## polar orthorhombic HfO2 (space group Pca2_1, #29), complex of Y on the Hf site and Zr on the Hf site, charge +1, spin 1, about C1 symmetry, nucleus: O with 3 Hf at 2.06 to 2.30 Å and 1 O at 2.31 Å, 2.81 Å from the atom with the most spin
DD-PBE0 on HSE06 geometries results
remark: the electron may be partly the host's own
isotropic ¹⁷O hyperfine coupling a: -21.3 MHz
axial ¹⁷O hyperfine coupling b (A∥ = a + 2b): -29.0 MHz
quadrupole coupling eQVzz/h of ¹⁷O: -6.02 MHz
net spin on the atom (in its Voronoi cell): 0.359 electrons

## θ-Al2O3 (space group C2/m, #12), complex of N on the O site and an O vacancy, charge 0, spin 1/2, on the O site with 3 Al at a mean 1.83 Å and the O site with 4 Al at a mean 1.93 Å, about Cs symmetry, nucleus: O with 3 Al at 1.76 to 1.88 Å, 3.19 Å from the atom with the most spin, mean of 2 alike
PBEsol on HSE06 geometries results
remark: this charge is never the stable one
isotropic ¹⁷O hyperfine coupling a: -12.8 MHz
axial ¹⁷O hyperfine coupling b (A∥ = a + 2b): -2.44 MHz
quadrupole coupling eQVzz/h of ¹⁷O: 2.57 MHz
net spin on the atom (in its Voronoi cell): 0.030 electrons

## m-ZrO2, complex of C on the O site and Ti on the Zr site, charge -1, spin 1/2, on the O site with 4 Zr at a mean 2.21 Å, about C1 symmetry, nucleus: O with 3 Zr at 2.05 to 2.17 Å, 2.98 Å from the atom with the most spin
DD-PBE0 on HSE06 geometries results
remark: this charge is never the stable one
isotropic ¹⁷O hyperfine coupling a: -6.57 MHz
axial ¹⁷O hyperfine coupling b (A∥ = a + 2b): -3.40 MHz
quadrupole coupling eQVzz/h of ¹⁷O: -0.65 MHz
net spin on the atom (in its Voronoi cell): 0.024 electrons

## ordered Hf0.5Zr0.5O2 (space group Pc, #7), complex of F on the O site and Y on the Hf site, polar orthorhombic phase, Hf and Zr in alternate (001) planes, charge +1, spin 1/2, on the O site with 2 Hf and 1 Zr at a mean 2.11 Å, about C1 symmetry, nucleus: O with 2 Zr at 2.12 to 2.17 Å, 1 O at 2.35 Å and 1 Y at 2.35 Å, with the most spin
DD-PBE0 on HSE06 geometries results
remark: a lower, rearranged state exists
isotropic ¹⁷O hyperfine coupling a: -47.1 MHz
axial ¹⁷O hyperfine coupling b (A∥ = a + 2b): -94.3 MHz
quadrupole coupling eQVzz/h of ¹⁷O: -10.2 MHz
net spin on the atom (in its Voronoi cell): 0.607 electrons

## HfSiO4 (space group I41/amd), Al on Si's site next to N on O's site, charge +1, spin 1/2, about C1 symmetry, nucleus: O with 1 Si at 1.60 Å and 2 Hf at 2.13 to 2.33 Å, 2.49 Å from the atom with the most spin
HSE06 results
remark: this charge is never the stable one
isotropic ¹⁷O hyperfine coupling a: -8.97 MHz
axial ¹⁷O hyperfine coupling b (A∥ = a + 2b): -8.78 MHz
quadrupole coupling eQVzz/h of ¹⁷O: -2.90 MHz
field-gradient asymmetry η: 0.78
net spin on the atom (in its Voronoi cell): 0.049 electrons
net s spin on the atom (in its PAW sphere): 0.001 electrons

## β-Ga2O3 (space group C2/m, #12), complex of Be on the Ga site and a Ga vacancy, charge -1, spin 1/2, on the Ga site with 4 O at a mean 1.84 Å and the Ga site with 6 O at a mean 2.00 Å, about C1 symmetry, nucleus: O with 1 O at 1.30 Å and 1 Ga at 1.97 Å, 1.3 Å from the atom with the most spin
HSE06 results
remark: this charge is never the stable one; the ground state is unsure
isotropic ¹⁷O hyperfine coupling a: -44.3 MHz
axial ¹⁷O hyperfine coupling b (A∥ = a + 2b): -78.6 MHz
quadrupole coupling eQVzz/h of ¹⁷O: -13.6 MHz
field-gradient asymmetry η: 0.70
net spin on the atom (in its Voronoi cell): 0.443 electrons
net s spin on the atom (in its PAW sphere): 0.008 electrons

## hexagonal La2O3 (space group P-3m1), N on O's site next to N on O's site, charge +3, spin 1/2, on the O site with 4 La at a mean 2.39 Å and the O site with 4 La at a mean 2.39 Å, about Ci symmetry, nucleus: O with 4 La at 2.38 to 2.46 Å, 2.87 Å from the atom with the most spin, mean of 2 alike
PBEsol on HSE06 geometries results
isotropic ¹⁷O hyperfine coupling a: -2.64 MHz
axial ¹⁷O hyperfine coupling b (A∥ = a + 2b): -2.24 MHz
quadrupole coupling eQVzz/h of ¹⁷O: -0.57 MHz
net spin on the atom (in its Voronoi cell): 0.016 electrons

## quartz (SiO2) (space group P3_221, #154), complex of Hf on the Si site and Zr on the Si site, charge -1, spin 1/2, about C1 symmetry, nucleus: O with 2 Si at 1.61 to 1.62 Å, 3.58 Å from the atom with the most spin
r²SCAN on HSE06 geometries results
remark: a lower, rearranged state exists; in a test radical the isotropic part was over 25% off the all-electron value
isotropic ¹⁷O hyperfine coupling a: -16.3 MHz
axial ¹⁷O hyperfine coupling b (A∥ = a + 2b): -1.22 MHz